| crystal | space group | method | theoretical band-gap energy [eV] |
|---|---|---|---|
| Au2Ag3NiIn2 | Amm2 | HSE06 | 0.0 |